## TiNb2Ru3 (P4/mmm, no. 123)
PET-OMat-S (machine-learned potential) results
remark: without LO-TO splitting
highest Γ-point phonon frequency: 270 cm^-1

## ordered Sc0.625Al0.375N (Pmmm, no. 47)
DFT-r2SCAN results
remark: without LO-TO splitting
highest Γ-point phonon frequency: 768 cm^-1

## La4Al4SeS (C2/m, no. 12)
DFT-PBEsol results
remark: without LO-TO splitting
highest Γ-point phonon frequency: 410 cm^-1

## In5GaAs2Sb4 (C2, no. 5), biaxially strained by +3% in the (001) plane
SOGGA results
remark: without LO-TO splitting
highest Γ-point phonon frequency: 209 cm^-1